DFT results

Al1 Ca2 In1 Se5 (Cmc2_1, No. 36) / r2SCAN+rVV10 / modulus of rigidity: 20.8 GPa / Young modulus: 54.2 GPa / Poisson's ratio ν: 0.30 / crystal density: 4.68 g/cm^3 / bulk modulus B: 45.3 GPa / universal elastic anisotropy (AU): 1.9
MgRuGa (Cmcm) / r²SCAN / modulus of rigidity: 57.1 GPa / Young modulus: 136 GPa / Poisson's ratio ν: 0.20 / crystal density: 6.88 g/cm^3 / bulk modulus B: 62.8 GPa / universal elastic anisotropy (AU): 1.7
Ag2 Mg4 Zn3 (P-3m1, No. 164) / r²SCAN / modulus of rigidity: 24.0 GPa / Young modulus: 63.8 GPa / Poisson's ratio ν: 0.33 / crystal density: 5.41 g/cm^3 / bulk modulus B: 62.5 GPa / universal elastic anisotropy (AU): 6.6
Cu3GaS4 (I-42m) / r²SCAN / modulus of rigidity: 26.5 GPa / Young modulus: 72.4 GPa / Poisson's ratio ν: 0.36 / crystal density: 4.50 g/cm^3 / bulk modulus B: 88.3 GPa / universal elastic anisotropy (AU): 1.4
Bi1 Ir1 O6 Sr2 (R-3, No. 148) / r²SCAN / modulus of rigidity: 39.3 GPa / Young modulus: 107 GPa / Poisson's ratio ν: 0.37 / crystal density: 7.81 g/cm^3 / bulk modulus B: 131 GPa / universal elastic anisotropy (AU): 1.4
Ni1 Pt2 Si2 (P-1, No. 2) / r²SCAN / modulus of rigidity: 44.7 GPa / Young modulus: 125 GPa / Poisson's ratio ν: 0.40 / crystal density: 11.9 g/cm^3 / bulk modulus B: 192 GPa / universal elastic anisotropy (AU): 2.9
In2 La1 Mg3 (C2/m, No. 12) / r²SCAN / modulus of rigidity: 26.6 GPa / Young modulus: 67.0 GPa / Poisson's ratio ν: 0.26 / crystal density: 4.77 g/cm^3 / bulk modulus B: 45.1 GPa / universal elastic anisotropy (AU): 1.2
Hf6PtSb2 (P-62m) / r²SCAN / modulus of rigidity: 72.3 GPa / Young modulus: 184 GPa / Poisson's ratio ν: 0.28 / crystal density: 13.2 g/cm^3 / bulk modulus B: 137 GPa / universal elastic anisotropy (AU): 0.15
Co4 In1 O8 (C2/m, No. 12) / r2SCAN+U / modulus of rigidity: 77.4 GPa / Young modulus: 196 GPa / Poisson's ratio ν: 0.27 / crystal density: 5.71 g/cm^3 / bulk modulus B: 133 GPa / universal elastic anisotropy (AU): 1.2
Ag3 Ca1 (R-3m, No. 166) / r²SCAN / modulus of rigidity: 23.2 GPa / Young modulus: 62.7 GPa / Poisson's ratio ν: 0.35 / crystal density: 7.09 g/cm^3 / bulk modulus B: 68.6 GPa / universal elastic anisotropy (AU): 0.32
Sc2RhPdAl4 (Amm2) / r²SCAN / modulus of rigidity: 53.1 GPa / Young modulus: 138 GPa / Poisson's ratio ν: 0.30 / crystal density: 4.93 g/cm^3 / bulk modulus B: 114 GPa / universal elastic anisotropy (AU): 0.68
P2 Pd8 Te1 (C2/m, No. 12) / r²SCAN / modulus of rigidity: 31.0 GPa / Young modulus: 86.8 GPa / Poisson's ratio ν: 0.40 / crystal density: 10.1 g/cm^3 / bulk modulus B: 142 GPa / universal elastic anisotropy (AU): 2.0
Fe3 Ga1 Rh4 (P4/mmm, No. 123) / r²SCAN / modulus of rigidity: 86.1 GPa / Young modulus: 228 GPa / Poisson's ratio ν: 0.32 / crystal density: 10.1 g/cm^3 / bulk modulus B: 215 GPa / universal elastic anisotropy (AU): 0.70
Cr1 O4 Zr1 (P1, No. 1) / r2SCAN+U / modulus of rigidity: 80.9 GPa / Young modulus: 215 GPa / Poisson's ratio ν: 0.33 / crystal density: 5.16 g/cm^3 / bulk modulus B: 206 GPa / universal elastic anisotropy (AU): 0.24
Co1 La4 Mg1 (F-43m, No. 216) / r²SCAN / modulus of rigidity: 11.4 GPa / Young modulus: 31.2 GPa / Poisson's ratio ν: 0.37 / crystal density: 5.95 g/cm^3 / bulk modulus B: 39.9 GPa / universal elastic anisotropy (AU): 1.1
Au2 Ho1 Si2 (I4/mmm, No. 139) / r²SCAN / modulus of rigidity: 47.3 GPa / Young modulus: 127 GPa / Poisson's ratio ν: 0.34 / crystal density: 11.2 g/cm^3 / bulk modulus B: 128 GPa / universal elastic anisotropy (AU): 0.58
Al9 Co2 Sr1 (P6/mmm, No. 191) / r²SCAN / modulus of rigidity: 67.3 GPa / Young modulus: 162 GPa / Poisson's ratio ν: 0.20 / crystal density: 3.58 g/cm^3 / bulk modulus B: 91.1 GPa / universal elastic anisotropy (AU): 0.09 [experiment: density 3.49 g/cm³ (single crystal, measured density)]
Ca2 Mg3 Si4 (C2/m, No. 12) / r²SCAN / modulus of rigidity: 34.5 GPa / Young modulus: 86.4 GPa / Poisson's ratio ν: 0.25 / crystal density: 2.29 g/cm^3 / bulk modulus B: 57.8 GPa / universal elastic anisotropy (AU): 0.24
NdNi2As2 (I4/mmm) / r²SCAN / modulus of rigidity: 56.2 GPa / Young modulus: 145 GPa / Poisson's ratio ν: 0.29 / crystal density: 8.21 g/cm^3 / bulk modulus B: 115 GPa / universal elastic anisotropy (AU): 0.45
Ni1 Ti2 Zr1 (Cmcm, No. 63) / r²SCAN / modulus of rigidity: 45.9 GPa / Young modulus: 123 GPa / Poisson's ratio ν: 0.34 / crystal density: 6.02 g/cm^3 / bulk modulus B: 125 GPa / universal elastic anisotropy (AU): 1.3
Cu1 O12 P3 Th2 (C2/c, No. 15) / r²SCAN / modulus of rigidity: 39.6 GPa / Young modulus: 107 GPa / Poisson's ratio ν: 0.35 / crystal density: 5.40 g/cm^3 / bulk modulus B: 111 GPa / universal elastic anisotropy (AU): 1.1
K1 O5 Te1 V1 (P2_1/c, No. 14) / r²SCAN / modulus of rigidity: 21.6 GPa / Young modulus: 53.3 GPa / Poisson's ratio ν: 0.24 / crystal density: 4.01 g/cm^3 / bulk modulus B: 29.6 GPa / universal elastic anisotropy (AU): 1.3
Sr2CuGaO3S (P4/nmm) / r²SCAN / modulus of rigidity: 58.7 GPa / Young modulus: 148 GPa / Poisson's ratio ν: 0.26 / crystal density: 5.50 g/cm^3 / bulk modulus B: 103 GPa / universal elastic anisotropy (AU): 0.29
ErMgSn (I4/mmm) / r²SCAN / modulus of rigidity: 42.8 GPa / Young modulus: 105 GPa / Poisson's ratio ν: 0.23 / crystal density: 6.90 g/cm^3 / bulk modulus B: 63.6 GPa / universal elastic anisotropy (AU): 0.63
lithium chromium diphosphate (LiCrP2O7) (P2_1, No. 4) / r2SCAN+U / modulus of rigidity: 54.9 GPa / Young modulus: 133 GPa / Poisson's ratio ν: 0.21 / crystal density: 3.07 g/cm^3 / bulk modulus B: 70.1 GPa / universal elastic anisotropy (AU): 0.85 [experiment: density 3.09 g/cm³ (calculated from X-ray cell, X-ray diffraction)]
AgNiFeF6 (P-31c) / r2SCAN+U / modulus of rigidity: 17.6 GPa / Young modulus: 47.8 GPa / Poisson's ratio ν: 0.36 / crystal density: 4.55 g/cm^3 / bulk modulus B: 47.7 GPa / universal elastic anisotropy (AU): 1.3
Al4 Ni1 Rh5 (P4/mmm, No. 123) / r²SCAN / modulus of rigidity: 112 GPa / Young modulus: 287 GPa / Poisson's ratio ν: 0.28 / crystal density: 8.66 g/cm^3 / bulk modulus B: 218 GPa / universal elastic anisotropy (AU): 0.11
Ag3 Se2 Ta1 Te2 (Cmm2, No. 35) / r2SCAN+rVV10 / modulus of rigidity: 10.5 GPa / Young modulus: 27.4 GPa / Poisson's ratio ν: 0.31 / crystal density: 6.25 g/cm^3 / bulk modulus B: 23.8 GPa / universal elastic anisotropy (AU): 0.97
Ag1 Zn8 (C2/m, No. 12) / r²SCAN / modulus of rigidity: 36.3 GPa / Young modulus: 96.8 GPa / Poisson's ratio ν: 0.33 / crystal density: 8.10 g/cm^3 / bulk modulus B: 95.9 GPa / universal elastic anisotropy (AU): 0.42
Ca1 Mo1 O12 P3 Ti1 (R3c, No. 161) / r2SCAN+U / modulus of rigidity: 52.5 GPa / Young modulus: 138 GPa / Poisson's ratio ν: 0.32 / crystal density: 3.25 g/cm^3 / bulk modulus B: 126 GPa / universal elastic anisotropy (AU): 0.07
YScAu6 (Pmm2) / r²SCAN / modulus of rigidity: 34.5 GPa / Young modulus: 94.5 GPa / Poisson's ratio ν: 0.37 / crystal density: 14.4 g/cm^3 / bulk modulus B: 120 GPa / universal elastic anisotropy (AU): 0.54
MgMoO4·H2O (P-1, No. 2) / r²SCAN / modulus of rigidity: 31.6 GPa / Young modulus: 79.3 GPa / Poisson's ratio ν: 0.25 / crystal density: 3.17 g/cm^3 / bulk modulus B: 51.1 GPa / universal elastic anisotropy (AU): 0.83